[EAM (force field)] TiW2Mo4Al (R3m, #160), R3m order with 50% unlike pairs: total energy with respect to the R-3m configuration with 100% unlike-atom pairs = -63.75 meV per atom
[BEEF-vdW] Co2PtAl4 (R-3m, #166), R-3m order with 50% unlike pairs (remark: doubtful: it includes the strain energy of another functional's geometry): total energy with respect to the R-3m configuration with 100% unlike-atom pairs = -46.10 meV per atom
[r2SCAN+SOC] TiNb2Ru4Al (R3m, #160), R3m order with 25% unlike pairs (remark: doubtful: it includes the strain energy of another functional's geometry): total energy with respect to the R-3m configuration with 100% unlike-atom pairs = 10.92 meV per atom